DFT results

Ag2AlGaTe4 (I-4, no. 82) by WC (remark: doubtful: it includes the strain energy of another functional's geometry) => E_form -0.25 eV atom⁻¹
CsPbBrCl2 perovskite (P4/mmm, no. 123) by GGA-PBE => E_form -1.51 eV atom⁻¹
Sc2AlN3 (C2/m, no. 12) by GGA-PBE (remark: doubtful: it includes the strain energy of another functional's geometry) => E_form -1.54 eV atom⁻¹
antifluorite K2ReCl6 by GGA-PBE (remark: not the ground state) => E_form -1.33 eV atom⁻¹ [measured: formation enthalpy = -1333 kJ/mol]
ordered NiGe0.5Si0.5 (P21/m, no. 11) by PW91 (remark: doubtful: it includes the strain energy of another functional's geometry) => E_form -0.36 eV atom⁻¹
Sn4S5Se2Te (Cm, no. 8) by GGA-PBE => E_form -0.31 eV atom⁻¹
ordered Sn0.625Si0.375 (P-43m, no. 215) by GGA-PBEsol => E_form 0.13 eV atom⁻¹
InAlGa2As2Sb2 (Pm, no. 6) by GGA-PBEsol => E_form -0.17 eV atom⁻¹
NbWTe4 (Cm, no. 8), two-dimensional crystal, 1L by DFT-LDA => E_form -0.12 eV atom⁻¹
α-Bi2O3 (P21/c, no. 14) by r2SCAN+rVV10 (remark: doubtful: it includes the strain energy of another functional's geometry) => E_form -1.40 eV atom⁻¹ [measured: formation enthalpy = -574 kJ/mol (monoclinic, 298 K)]
Ti8CN3 (Cmmm, no. 65) by DFT-LDA (remark: doubtful: it includes the strain energy of another functional's geometry) => E_form -1.54 eV atom⁻¹
Rb2B2SeS5 (P21) by MS2 (remark: doubtful: it includes the strain energy of another functional's geometry) => E_form -0.82 eV atom⁻¹